Calculated properties

formula & method & remark & electron barrier [eV] & hole barrier [eV] \\
\hline
Im-3m Ta(100) on Pmc21 AlGaN2(010) [wurtzite (10-10)] & r2SCAN+rVV10 with HSE06 band edges & this method failed a lab check: a barrier's change between two metals on one substrate & 1.43 & 2.96 \\